NaAlP2Se6 [C2], sheet, 2 layers / LDA / E_vac − E_CBM: 4.23 eV
ScNiC2 [#129] / r2SCAN+rVV10 / electronic DOS in a window of about ±0.2 eV centered on the Fermi energy: 0.388 states/eV per atom
Hf2ZrNi4Si4 [C2/m], neutral Hf vacancy, 33-atom cell / r2SCAN / electronic DOS in a window of about ±0.4 eV centered on the Fermi energy: 0.457 states/eV per atom
TiIrSi [Pnma], neutral Ir-on-Si antisite, 24-atom cell / PBEsol / electronic DOS in a window of about ±0.4 eV centered on the Fermi energy: 0.638 states/eV per atom
D019 Mn3Ga [P63/mmc] / r2SCAN+rVV10 (remark: not the ground state) / electronic DOS in a window of about ±0.4 eV centered on the Fermi energy: 0.746 states/eV per atom / spin polarization around the Fermi energy: -50.51 % / maximum atom-resolved spin moment: 3.617 Bohr magnetons; vs expt.: ordered moment 2.4 μB (D0_19, for Mn)
AuInSb(11-20) slab [#156], 10.1 Å film / HSE06 / electronic DOS in a window of about ±0.2 eV centered on the Fermi energy: 0.428 states/eV per atom
Pd2Ni [I4/mmm], neutral Pd vacancy, 27-atom cell / r2SCAN / mean outward displacement of first-shell atoms from the defect site: -0.044 Å / maximum host-atom displacement: 0.049 Å
La2IrIn8 [#65], Zr on the La site (Zr_La), 1 in 6 / optB88-vdW / electronic DOS in a window of about ±0.4 eV centered on the Fermi energy: 0.409 states/eV per atom